Calculated properties

Task: estimate the PBE result for Cd₄YSbS₂O₂ in P4/mmm, tetragonal (remark: doubtful: the cell and its end members may not have kept one structure).
Answer: ΔH_mix relative to YCd₄SbO₄ (P4/mmm) and YCd₄SbS₄ (P4/mmm) 130.4 meV per atom